formula; system; functional; intensity-weighted ⟨ν̃_harm⟩ [cm^-1]
otherwise H-covered Si(110); band of the bend of SiH bonded to three Si (2 modes per cell) beside the reacting site before the step SbH3(g) → SbH2* + H* (at two bonded surface atoms (bare Si and bare Si)), 1.3 nm² cell; GGA-PBEsol; 586